F-precovered Mo(110) (7.1 × 10¹⁴ F cm⁻²): H₂* → 2 H*, slab cell with a surface area of 1.12 nm² / harmonic transition-state theory on optB88-vdW//rev-vdW-DF2 (remark: the same calculation in rev-vdW-DF2 missed its lab check on clean surfaces' barriers; the layer rearranges into a higher form than its reference, and a lower one may exist; the saddle has no imaginary mode on a rigid slab; the saddle is mainly another motion than the bond's breaking) / log10 k_fwd (s⁻¹) at 200 °C: 12.1 / log10 k_fwd (s⁻¹) at 300 °C: 12.3 / log10 k_fwd (s⁻¹) at 400 °C: 12.4